With r2SCAN shifted to the HSE06 gap, we obtain for Ca2CuRuO6 (C2) a calculated absorption onset energy minus bandgap of 0.51 eV, an absorption threshold for vertical transitions at α = 10 μm⁻¹ of 1.55 eV, a direct absorption coefficient at 589 nm of 55 per μm and an ideal solar cell efficiency η (thickness L = 0.5 μm, direct absorption) of 18.9 %.